Crystal & Space group & Method & Formation energy [eV/atom] \\
\hline
VWN & P4/nmm & DFT-r2SCAN & -0.71 \\
Sc2PtAg & P4/mmm & DFT-r2SCAN & -0.81 \\
Ti6Pd5Au & Cmmm & DFT-r2SCAN & -0.53 \\
CaRu4As12 & Im-3 & DFT-r2SCAN & -0.45 \\
LiTl2AsI6 & R3 & r2SCAN+rVV10 & -0.59 \\
Fr5AgO2Te & P4/mmm & r2SCAN+rVV10 & -1.07 \\
YNi2Ge2 & P4/nmm & DFT-r2SCAN & -0.71 \\
YMn3Si2 & P6/mmm & DFT-r2SCAN & -0.48 \\
ScRu4Sn6 & I-42m & DFT-r2SCAN & -0.25 \\
YScNiPt & F-43m & DFT-r2SCAN & -0.81 \\
C4H5N5O2 & P21/c & r2SCAN+rVV10 & -0.25 \\
V2Pd9Sb & P4/mmm & DFT-r2SCAN & -0.30 \\